Simulation summary

* Al₃Ga₂PAs₄ (space group Imm2), Al_Ga⁰ (next to 4 As), pure-element reservoirs, 30-atom supercell: HSE06 hybrid DFT (remark: doubtful: it includes the strain energy of another functional's geometry) formation energy -0.35 eV